Computed values

Compound	System	Theory	Remark	Stable charge with the Fermi level at the VBM of 4H-SiC [e]	Stable charge with the Fermi level at the CBM of 4H-SiC [e]
threefold-coordinated Si atom with one dangling bond and three C neighbours, near the interface between SiO2 and 4H-SiC(11-20)	interface 2, depth 0.8 Å on the 4H-SiC side	HISS	one site in one model; shallow levels aren't counted	1	-1